* PrEuPd4 (F-43m, #216): r2SCAN meta-GGA K_0 111 GPa
* Ca15Bi32SnO64 (Cm, #8), spin-paired calculation: r2SCAN+rVV10 calculated bandgap 1.0 eV
* HfRhGa2 (I4mm, #107): r2SCAN meta-GGA cell volume per atom 16 Å³/atom
* Magnéli phase Ti7O13, (103) face: r2SCAN+U energy of adsorption E_ad of H bound to an anion -0.02 eV
* CdBe2Se3 (Fdd2, #43): the study of doping limits (r2SCAN, against HSE06's band edges) depth of the n-type pinning level below the bottom of the conduction band 0.918 eV, E_F − E_V at the p-type doping limit -0.36 eV
* Ag4Ta7(PF6)F42 (P1, #1): r2SCAN+D4 (remark: the magnetic order is undecided) net magnetization 0.1 μB/atom
* NdDy3 (P63/mmc, #194), (0001) face: r2SCAN+rVV10 surface formation energy 1.1 J m-2
* 6H-strontium manganite: r2SCAN meta-GGA theoretical density 5.59 g/cm^3, energy above the convex hull of competing phases 6 meV/atom, atomization energy per atom 5.33 eV per atom